Calculated properties

compound & system & functional & remark & core-level Ge 3d5/2 binding-energy shift (relative to Ge bonded to 4 H in gaseous GeH4, after adding the adsorbate-free surface's work function) [eV] & initial-state part of the Ge 3d5/2 shift (relative to Ge bonded to 4 H in gaseous GeH4, after adding the adsorbate-free surface's work function) [eV] & final-state (screening) part of the Ge 3d5/2 shift (relative to Ge bonded to 4 H in gaseous GeH4, after adding the adsorbate-free surface's work function) [eV] \\
\hline
Cu(111) (clean surface) & Ge atom (in GeH3; bonded to 3 H, and to 3 Cu of the surface) of reacted GeH4 (split into GeH3 (on Cu) and H (on Cu)), surface coverage 1.14 nm⁻² & r²SCAN ΔSCF on r²SCAN+rVV10 geometries & not checked against measurements; a 3p hole stands in for the 3d one; other products may be lower & -2.71 & 0.71 & -3.42 \\